DFT results

| compound | space group | method | E_mix (ref. TiO2 and SnO2, both I41/amd) [meV per atom] |
|---|---|---|---|
| TiSn3O8 | No. 21 | SCAN+rVV10 | 16.80 |
| Ti3SnO8 | C222 | AM05 | 27.94 |